Computed values

Compound, Symmetry, Case, Functional, Remark, Result
intermetallic TaPd2Ni, P4/mmm, "biaxial ε_∥ = -2.4%, (001) plane", HSE03, without LO-TO splitting, top zone-centre optical mode 249 1/cm
molybdenum tantalum carbide Mo2Ta2C3, C2/m, -, r2SCAN, without LO-TO splitting, top zone-centre optical mode 706 1/cm
Zr3HfN4, Pmm2, -, PBEsol, without LO-TO splitting, top zone-centre optical mode 648 1/cm
PbZnSSe, P3m1, -, GLLB-SC, -, effective mass of electrons 0.21 m0